First-principles data

According to r2SCAN, CuPd4Y2As3 (P-4m2) has a volume-normalised absorption cross-section of a small spherical particle in water over 400–700 nm of 19 μm²/μm³ and a volume-normalised absorption cross-section of a small spherical particle in water over 700–1350 nm of 7.2 μm²/μm³.
At the r2SCAN level, Nb4Ge2CN (P-3m1) shows a volume-normalised absorption cross-section of a small spherical particle in water over 400–700 nm of 13 μm²/μm³ and a volume-normalised absorption cross-section of a small spherical particle in water over 700–1350 nm of 3.7 μm²/μm³.
According to r2SCAN, WTa4C5 (R-3m) has a volume-normalised absorption cross-section of a small spherical particle in water over 400–700 nm of 27 μm²/μm³ and a volume-normalised absorption cross-section of a small spherical particle in water over 700–1350 nm of 2.8 μm²/μm³.
According to r2SCAN, GaCuNiCo (F-43m) has a volume-normalised absorption cross-section of a small spherical particle in water over 400–700 nm of 25 μm²/μm³ and a volume-normalised absorption cross-section of a small spherical particle in water over 700–1350 nm of 4.4 μm²/μm³.
According to r2SCAN, TaNb4C5 (Immm) has a volume-normalised absorption cross-section of a small spherical particle in water over 400–700 nm of 21 μm²/μm³ and a volume-normalised absorption cross-section of a small spherical particle in water over 700–1350 nm of 5.8 μm²/μm³.
At the r2SCAN level, Pd5Mg4Sb4 (R3m) shows a volume-normalised absorption cross-section of a small spherical particle in water over 400–700 nm of 19 μm²/μm³ and a volume-normalised absorption cross-section of a small spherical particle in water over 700–1350 nm of 11 μm²/μm³.
According to r2SCAN, ZnAu2Rh (P4/mmm) has a volume-normalised absorption cross-section of a small spherical particle in water over 400–700 nm of 16 μm²/μm³ and a volume-normalised absorption cross-section of a small spherical particle in water over 700–1350 nm of 6.0 μm²/μm³.
According to r2SCAN, GaRh5Ca2Ge2 (P4/mbm) has a volume-normalised absorption cross-section of a small spherical particle in water over 400–700 nm of 19 μm²/μm³ and a volume-normalised absorption cross-section of a small spherical particle in water over 700–1350 nm of 5.7 μm²/μm³.
At the r2SCAN level, Fe3Al (I4/mmm) shows a volume-normalised absorption cross-section of a small spherical particle in water over 400–700 nm of 16 μm²/μm³ and a volume-normalised absorption cross-section of a small spherical particle in water over 700–1350 nm of 6.8 μm²/μm³.
According to r2SCAN, Ga11CuLa (C2/m) has a volume-normalised absorption cross-section of a small spherical particle in water over 400–700 nm of 6.0 μm²/μm³ and a volume-normalised absorption cross-section of a small spherical particle in water over 700–1350 nm of 1.6 μm²/μm³.
At the r2SCAN level, Rh2NiB2 (C2/c) shows a volume-normalised absorption cross-section of a small spherical particle in water over 400–700 nm of 15 μm²/μm³ and a volume-normalised absorption cross-section of a small spherical particle in water over 700–1350 nm of 5.1 μm²/μm³.
At the r2SCAN level, In3Pd2Sc (Pmc2_1) shows a volume-normalised absorption cross-section of a small spherical particle in water over 400–700 nm of 14 μm²/μm³ and a volume-normalised absorption cross-section of a small spherical particle in water over 700–1350 nm of 3.5 μm²/μm³.
At the r2SCAN level, ordered Sr0.5Ca0.5Si2 (I-4m2) shows a volume-normalised absorption cross-section of a small spherical particle in water over 400–700 nm of 22 μm²/μm³ and a volume-normalised absorption cross-section of a small spherical particle in water over 700–1350 nm of 5.1 μm²/μm³.
At the r2SCAN level, Cr2BaP2 (I4/mmm) shows a volume-normalised absorption cross-section of a small spherical particle in water over 400–700 nm of 16 μm²/μm³ and a volume-normalised absorption cross-section of a small spherical particle in water over 700–1350 nm of 13 μm²/μm³.
At the r2SCAN level, SnAg2Sc3 (Cmmm) shows a volume-normalised absorption cross-section of a small spherical particle in water over 400–700 nm of 20 μm²/μm³ and a volume-normalised absorption cross-section of a small spherical particle in water over 700–1350 nm of 8.3 μm²/μm³.
According to r2SCAN, MoSc (P4/nmm) has a volume-normalised absorption cross-section of a small spherical particle in water over 400–700 nm of 12 μm²/μm³ and a volume-normalised absorption cross-section of a small spherical particle in water over 700–1350 nm of 4.4 μm²/μm³.